- ordered PbHf₀.₅Zr₀.₅O₃ (P4mm), 1 + 1 superlattice: PBE CBM effective mass 0.31 m_0
- Sn₃HfS₈ (Cm): PBE+D3(BJ) (remark: doubtful: the gap is so narrow that the bands may be inverted) CBM effective mass 0.50 m_0
- MoZnSrBaO₆ (F4̄3m), 1 + 1 superlattice: LDA CBM effective mass 1.45 m_0
- M-type lutetium tantalate (C2/c): PBE (remark: doubtful) CBM effective mass 1.69 m_0
- ordered Ge₀.₅Sn₀.₅O₂ (P2₁/m): PBEsol CBM effective mass 0.23 m_0
- ordered Cd₀.₂₅Mg₀.₇₅S (Cm): r2SCAN CBM effective mass 0.26 m_0
- Mg₂PbHgSe₄ (P3m1), 1 + 1 superlattice: RPBE CBM effective mass 0.15 m_0
- ordered Sn₀.₅Ge₀.₂₅Si₀.₂₅O₂ (Pm): PBEsol CBM effective mass 0.24 m_0